| crystal | space group | case | method | remark | result |
|---|---|---|---|---|---|
| AgTcO4 (silver technetium oxide) | #88 | (001) facet, 11.1 Å slab | LDA | - | specific surface energy 0.39 J m⁻² |
| HfSiC2 | #160 | As_C center (next to 1 Hf and 3 Si), 1 in every 14 substituted | LDA | - | lattice parameter along the a axis 3.310 Å; cell length c 16.70 Å; average distance from the impurity site to the 4 nearest atoms 2.502 Å; change in cell volume per atom 3.708 % |
| Co3NiSi8 (cobalt nickel silicide) | #139 | Co_i (q = 0) center, cell size N_atoms = 24 | r²SCAN | - | density of states within about 0.4 eV of the Fermi energy 0.215 states/eV per atom |
| (110)-oriented CsCl-type NiMn surface | - | 10.1 Å slab | GGA-PBE | - | magnetization M 2.17 μB/atom |
| (11-20)-oriented Zn2SSe surface | #160 | 5.8 Å slab | LDA | - | specific surface energy 0.60 J m⁻² |
| Hf2TiS6 (hafnium titanium sulfide) | #164 | In_Hf center, 25% In-doped | rev-vdW-DF2 | doubtful | total spin magnetic moment of the cell 0.162 Bohr magnetons; largest on-site spin moment 0.040 Bohr magnetons |
| (001)-oriented monoclinic Co3Se4 surface | - | 15.8 Å slab | GGA-PBEsol | - | magnetization M 0.11 μB/atom |
| (010)-oriented GaAl2PAs2 surface | #44 | 12.0 Å slab | HSE06@PBE | - | ionisation energy 5.67 eV |